DFT results

formula & symmetry & case & method & remark & result \\
\hline
arsenolamprite (As) & - & - & r²SCAN+rVV10 & - & vibrational contribution to the free energy at 50 K 29 meV/atom; vibrational contribution to the free energy at 100 K 25 meV/atom; vibrational contribution to the free energy at 200 K 3 meV/atom; vibrational contribution to the free energy at 298 K -29 meV/atom; vibrational contribution to the free energy at 600 K -170 meV/atom; vibrational contribution to the free energy at 1000 K -416 meV/atom \\
PtSnSe4 & P2/m & at T = 600 K & r²SCAN+rVV10 & - & phonon frequency below which 50% of the heat is carried 56 1/cm; phonon frequency below which 90% of the heat is carried 109 1/cm \\
Ti3Pt4Bi2Sb2 & I-42m & at T = 300 K & DFT-r2SCAN & - & frequency below which phonons contribute 50% of κ_L in 100 nm grains 50 1/cm; frequency below which phonons contribute 90% of κ_L in 100 nm grains 105 1/cm \\
BaAg2GeSe2S2 & C2 & - & r²SCAN+rVV10 and r²SCAN & signs depend on the cell's orientation & e14 -0.02 C m⁻²; e16 -0.04 C m⁻²; e21 -0.21 C m⁻²; e22 0.03 C m⁻²; e23 0.09 C m⁻²; e25 -0.05 C m⁻² \\